Calculations on an O atom (neighbours Ga at 1.85 Å (which has 4 O), Zn at 1.91 Å (3 O), Ga at 1.92 Å (3 O); 3.1 Å from the defect) at an O vacancy (charge +1; the missing O was bonded to 1 Ga and 2 Zn; nearest metals Ga at 1.8 Å, Zn at 2.6 Å, Zn at 2.8 Å, In at 3.0 Å and Ga at 3.7 Å) in low-density amorphous InGaZnO4 (4.75 g/cm³) with HSE06 on r2SCAN geometries (remark: a learned potential made the glass; this form is never the stable one in HSE06) yield a s-orbital spin population in the atom's PAW sphere of 0.011 electrons and a p spin population ρp inside the atom's PAW sphere of 0.063 electrons.